Computed values

At the r2SCAN level, a Ga atom (with a share of the trapped electrons; neighbours O at 1.86, 1.87, 2.03 and 2.28 Å; nearest metal Ga at 2.40 Å; 3.0 Å from the defect) at interstitial H (charge -1; as a hydroxyl; nearest metals Ga at 2.3 Å, Ga at 2.3 Å, Ga at 2.4 Å, Ga at 2.5 Å and Ga at 2.9 Å) in Ga2O3 (amorphous) (remark: such values missed their lab check; a learned potential made the glass; metals trap two of the electrons; includes a lasting rearrangement of the glass; the sign means little, as η is near 1) shows a ⁷¹Ga quadrupolar coupling constant C_Q of 28.3 MHz and a η (EFG) of 0.87.
According to r2SCAN, a Ga atom (bonded to 4 O at 1.81 to 1.89 Å) in amorphous mixed oxide of indium, gallium and zinc in the atomic proportions 2:1:3 (sample 4, generated by quenching, no defect introduced) (remark: such values missed their lab check; a learned potential made the glass) has a ⁷¹Ga quadrupolar coupling constant C_Q of 15.3 MHz and a η (EFG) of 0.64.
At the r2SCAN level, a Ga atom (bonded to 4 O; 3.64 Å from the defect) at an O vacancy (charge 0; the missing O was bonded to 1 In and 2 Ga; nearest metals Ga at 1.4 Å, Ga at 1.5 Å, In at 3.3 Å, In at 3.4 Å and Ga at 3.5 Å) in amorphous mixed oxide of indium, gallium and zinc in the atomic proportions 1:2:1 (remark: such values missed their lab check; a learned potential made the glass; includes a lasting rearrangement of the glass) shows a ⁷¹Ga quadrupolar coupling constant C_Q of -23.7 MHz and a η (EFG) of 0.52.
At the HSE06 on r2SCAN geometries level, a Ga atom (bonded to 5 O at 1.83 to 2.28 Å) in amorphous oxide of Ga and Zn in the atomic ratio 1:2 (sample 6, generated by quenching, no defect introduced) (remark: such values missed their lab check; a learned potential made the glass; the sign means little, as η is near 1) shows a ⁷¹Ga quadrupolar coupling constant C_Q of 29.5 MHz.
According to LAK on r2SCAN geometries, a Ga atom (with a share of the trapped electrons; neighbours O at 1.87, 1.89 and 1.94 Å; nearest metal Ga at 2.67 Å; 1.43 Å from the defect) at an O vacancy (charge 0; the missing O was bonded to 2 Ga and 1 Zn; nearest metals Ga at 1.4 Å, Ga at 1.7 Å, Zn at 2.1 Å, Ga at 3.5 Å and Ga at 3.8 Å) in amorphous oxide of Ga and Zn in the atomic ratio 2:1 (remark: such values missed their lab check; a learned potential made the glass; the sign means little, as η is near 1) has a ⁷¹Ga quadrupolar coupling constant C_Q of -13.8 MHz and a η (EFG) of 0.81.
At the HSE06 on r2SCAN geometries level, a Ga atom (neighbours O at 1.86, 1.90, 1.90, 1.91 and 2.05 Å; nearest metal Ga at 2.67 Å; 2.1 Å from the defect) at an O vacancy (charge +2; the missing O was bonded to 3 Ga; nearest metals Ga at 2.1 Å, Ga at 2.5 Å, Ga at 2.8 Å, Ga at 3.1 Å and Ga at 3.2 Å) in amorphous oxide of In and Ga in the atomic ratio 1:5 (remark: such values missed their lab check; a learned potential made the glass) shows a ⁷¹Ga quadrupolar coupling constant C_Q of 26.0 MHz and a η (EFG) of 0.85.
According to r2SCAN, a Ga atom (with a share of the trapped electrons; neighbours O at 1.86, 1.91 and 1.98 Å; nearest metal In at 2.62 Å; 2.75 Å from the defect) at an O vacancy holding one H (charge -1; as H on metal; the missing O was bonded to 2 In and 1 Ga; nearest metals In at 1.9 Å, In at 2.0 Å, Ga at 2.8 Å, In at 3.4 Å and In at 3.4 Å) in amorphous oxide of In and Ga in the atomic ratio 2:1 (remark: such values missed their lab check; a learned potential made the glass; it may ionize in a larger cell; metals trap two of the electrons, and in HSE06 such forms are almost never as stable as charge +1; includes a lasting rearrangement of the glass) has a ⁷¹Ga quadrupolar coupling constant C_Q of 29.9 MHz and a η (EFG) of 0.59.
At the r2SCAN level, a Ga atom (bonded to 4 O; 3.49 Å from the defect) at an O vacancy (charge +2; the missing O was bonded to 2 Ga and 1 Zn; nearest metals Ga at 2.7 Å, Ga at 3.2 Å, Ga at 3.3 Å, Zn at 3.4 Å and Ga at 3.5 Å) in amorphous oxide of Ga and Zn in the atomic ratio 1:1 (remark: such values missed their lab check; a learned potential made the glass; includes a lasting rearrangement of the glass) shows a ⁷¹Ga quadrupolar coupling constant C_Q of 12.4 MHz and a η (EFG) of 0.71.
At the r2SCAN level, a Ga atom (bonded to 4 O at 1.81 to 1.87 Å) (the highest in coupling of 3 such) in amorphous In-Ga-Zn oxide (In:Ga:Zn = 2:3:1) (defect-free, quenched sample 7) (remark: such values missed their lab check; a learned potential made the glass) shows a ⁷¹Ga quadrupolar coupling constant C_Q of 14.9 MHz and a η (EFG) of 0.87.
At the LAK on r2SCAN geometries level, a Ga atom (bonded to 5 O; 3.18 Å from the defect) at interstitial H (charge -1; as H on metal; nearest metals Ga at 1.6 Å, Ga at 2.0 Å, Ga at 2.9 Å, Ga at 3.0 Å and In at 3.1 Å) in amorphous oxide of In and Ga in the atomic ratio 1:2 (remark: such values missed their lab check; a learned potential made the glass; usually not the lowest form at this charge; the sign means little, as η is near 1) shows a ⁷¹Ga quadrupolar coupling constant C_Q of -9.4 MHz.
At the r2SCAN level, a Ga atom (bonded to 5 O; to 4 O without the defect; 2.48 Å from the defect) at an O vacancy holding two H (charge +2; as one H on metal and a hydroxyl; the missing O was bonded to 2 Ga and 1 Zn; nearest metals Ga at 1.8 Å, Ga at 1.9 Å, Zn at 2.6 Å, Ga at 2.9 Å and Ga at 3.7 Å) in amorphous mixed oxide of indium, gallium and zinc in the atomic proportions 1:4:1 (remark: such values missed their lab check; a learned potential made the glass) shows a ⁷¹Ga quadrupolar coupling constant C_Q of 13.2 MHz and a η (EFG) of 0.61.
According to r2SCAN, a Ga atom (bonded to 4 O; 3.88 Å from the defect) at interstitial H (charge +1; as a hydroxyl; nearest metals Zn at 2.5 Å, In at 2.7 Å, Zn at 2.7 Å, In at 2.8 Å and In at 3.5 Å) in amorphous In-Ga-Zn oxide (In:Ga:Zn = 2:1:2) (remark: such values missed their lab check; a learned potential made the glass; includes a lasting rearrangement of the glass) has a ⁷¹Ga quadrupolar coupling constant C_Q of -12.0 MHz and a η (EFG) of 0.59.
At the HSE06 on r2SCAN geometries level, a Ga atom (bonded to 4 O; 3.70 Å from the defect) at an O vacancy with one H 2.6 Å away (charge -1; as H on metal; the missing O was bonded to 3 In; the metals nearest to the vacant site are In at 1.7 Å, In at 1.8 Å, In at 2.3 Å, In at 3.1 Å and Ga at 3.4 Å) in amorphous mixed oxide of indium, gallium and zinc in the atomic proportions 2:1:1 (remark: such values missed their lab check; a learned potential made the glass; it may ionize in a larger cell; metals trap two of the electrons, and in HSE06 such forms are almost never as stable as charge +1) shows a ⁷¹Ga quadrupolar coupling constant C_Q of 22.5 MHz.
According to HSE06 on r2SCAN geometries, a Ga atom (with a share of the trapped electrons; neighbours O at 1.84, 1.86 and 1.94 Å; nearest metal In at 2.76 Å; 1.69 Å from the defect) at an O vacancy (charge 0; the missing O was bonded to 2 In, 1 Ga and 1 Zn; nearest metals In at 1.4 Å, Ga at 1.7 Å, In at 2.5 Å, Zn at 2.6 Å and In at 3.5 Å) in amorphous mixed oxide of indium, gallium and zinc in the atomic proportions 10:1:1 (remark: such values missed their lab check; a learned potential made the glass) has a ⁷¹Ga quadrupolar coupling constant C_Q of 19.3 MHz and a η (EFG) of 0.18.
At the HSE06 on r2SCAN geometries level, a Ga atom (bonded to 4 O; 3.88 Å from the defect) at interstitial H (charge -1; as a hydroxyl; nearest metals Zn at 2.4 Å, In at 2.6 Å, In at 2.7 Å, In at 3.0 Å and In at 3.3 Å) in amorphous In-Ga-Zn oxide (In:Ga:Zn = 4:1:1) (remark: such values missed their lab check; a learned potential made the glass; metals trap two of the electrons, and in HSE06 such forms are almost never as stable as charge +1; includes a lasting rearrangement of the glass) shows a ⁷¹Ga quadrupolar coupling constant C_Q of 37.2 MHz.
According to HSE06 on r2SCAN geometries, a Ga atom (bonded to 4 O; 2.64 Å from the defect) at interstitial H (charge -1; as a hydroxyl; nearest metals Zn at 2.4 Å, Zn at 2.4 Å, Zn at 2.4 Å, Ga at 2.6 Å and In at 2.7 Å) in amorphous mixed oxide of indium, gallium and zinc in the atomic proportions 1:3:2 (remark: such values missed their lab check; a learned potential made the glass; metals trap two of the electrons, and in HSE06 such forms are almost never as stable as charge +1; includes a lasting rearrangement of the glass) has a ⁷¹Ga quadrupolar coupling constant C_Q of 12.4 MHz.
According to HSE06 on r2SCAN geometries, a Ga atom (bonded to 4 O; 2.54 Å from the defect) at interstitial H (charge -1; as H on metal; nearest metals Zn at 1.6 Å, Zn at 1.9 Å, Ga at 2.5 Å, Zn at 2.6 Å and Ga at 3.0 Å) in amorphous mixed oxide of indium, gallium and zinc in the atomic proportions 1:1:2 (remark: such values missed their lab check; a learned potential made the glass; usually not the lowest form at this charge) has a ⁷¹Ga quadrupolar coupling constant C_Q of -23.3 MHz.
According to r2SCAN, a Ga atom (bonded to 4 O; 3.35 Å from the defect) at interstitial H (charge -1; as H on metal; nearest metals In at 1.8 Å, In at 1.9 Å, In at 3.1 Å, In at 3.3 Å and Ga at 3.4 Å) in amorphous mixed oxide of indium, gallium and zinc in the atomic proportions 3:1:1 (remark: such values missed their lab check; a learned potential made the glass; usually not the lowest form at this charge) has a ⁷¹Ga quadrupolar coupling constant C_Q of 12.9 MHz and a η (EFG) of 0.62.
According to r2SCAN, a Ga atom (bonded to 4 O; 3.61 Å from the defect) at interstitial H (charge -1; as H on metal; nearest metals Ga at 1.7 Å, Zn at 1.7 Å, Zn at 2.7 Å, Ga at 3.3 Å and Ga at 3.3 Å) in amorphous InGaZnO4 (remark: such values missed their lab check; a learned potential made the glass; usually not the lowest form at this charge; includes a lasting rearrangement of the glass) has a ⁷¹Ga quadrupolar coupling constant C_Q of 24.9 MHz and a η (EFG) of 0.59.
According to HSE06 on r2SCAN geometries, a Ga atom (bonded to 4 O; 2.73 Å from the defect) at interstitial H (charge +1; as a hydroxyl; nearest metals Ga at 2.4 Å, In at 2.6 Å, Ga at 2.7 Å, Ga at 3.1 Å and Ga at 3.2 Å) in amorphous mixed oxide of indium, gallium and zinc in the atomic proportions 3:2:1 (remark: such values missed their lab check; a learned potential made the glass; includes a lasting rearrangement of the glass) has a ⁷¹Ga quadrupolar coupling constant C_Q of -12.1 MHz.
At the LAK on r2SCAN geometries level, a Ga atom (bonded to 4 O; 3.42 Å from the defect) at an O vacancy holding two H (charge +2; as one H on metal and a hydroxyl; the missing O was bonded to 2 In and 2 Ga; nearest metals Ga at 2.0 Å, In at 2.3 Å, Ga at 2.3 Å, In at 3.0 Å and In at 3.3 Å) in amorphous oxide of In and Ga in the atomic ratio 1:1 (remark: such values missed their lab check; a learned potential made the glass) shows a ⁷¹Ga quadrupolar coupling constant C_Q of -16.1 MHz.
According to HSE06 on r2SCAN geometries, a Ga atom (bonded to 4 O at 1.80 to 1.90 Å) in amorphous mixed oxide of indium, gallium and zinc in the atomic proportions 5:1:3 (sample 6, generated by quenching, no defect introduced) (remark: such values missed their lab check; a learned potential made the glass) has a ⁷¹Ga quadrupolar coupling constant C_Q of -21.2 MHz.
At the HSE06 on r2SCAN geometries level, a Ga atom (bonded to 5 O; to 6 O without the defect; 3.77 Å from the defect) at interstitial H (charge +1; as a hydroxyl; nearest metals Ga at 2.3 Å, Ga at 2.3 Å, Ga at 2.5 Å, Ga at 3.3 Å and Ga at 3.3 Å) in amorphous oxide of Ga and Zn in the atomic ratio 5:1 (remark: such values missed their lab check; a learned potential made the glass) shows a ⁷¹Ga quadrupolar coupling constant C_Q of -15.1 MHz.